Crystal; Space group; Theory; Result
cubic intermetallic CaLaLiIn; #215; r2SCAN meta-GGA; formation energy -0.37 eV/atom
tetragonal Mn5MoSi2 (manganese molybdenum silicide); #115; DFT-LDA; "D(E) averaged from about 0.2 eV below to about 0.2 eV above E_F 1.187 states/eV per atom; highest spin moment of any atom 0.000 μ_B"
EuSnSeTe; I-4m2; DFT (PBEsol); formation energy -1.09 eV/atom
rhombohedral Mg3Cd2S5 (magnesium cadmium sulfide); #160; r2SCAN+rVV10; formation energy -1.28 eV/atom